First-principles data

the L12 YbAl3(311) surface (7.6 Å slab) was studied in GGA-PBEsol, where its work function equals 3.5 eV.